DFT results

* yttrium nickel copper silicide YNiCuSi2 (I-4m2), (100) surface, t_film = 5.9 Å: DFT-HSE06 (remark: doubtful: it includes the strain energy of another functional's geometry) surface energy per unit area 1.90 J m-2
* Ti3MoGa2 intermetallic (Cmmm), (100) surface, t_film = 8.5 Å: SG4 (remark: doubtful: it includes the strain energy of another functional's geometry) surface energy per unit area 2.38 J m-2
* Ni3AuInBi intermetallic (P3m1), (11-20) surface, t_film = 6.6 Å: SevenNet-0 (machine-learned potential) surface energy per unit area 0.65 J m-2
* perovskite GaYO3, (001) surface, t_film = 7.9 Å: DFT-HSE06 surface energy per unit area 1.43 J m-2